Calculations on Ta6PdPt [Pm-3] (-1.6% uniaxial strain along [111]) with BEEF-vdW yield a volume per atom of 17.5 A^3/atom.